Calculated properties

crystal & symmetry & system & functional & N(E) within ~0.4 eV of E$_{F}$ [states/eV per atom] & relative energy vs. the run started from ferromagnetic order [meV per Fe atom] \\
\hline
YFe$_{2}$Al$_{2}$ & I4/mmm & nonmagnetic calculation & DFT (PBEsol) & 1.147 & 18.77 \\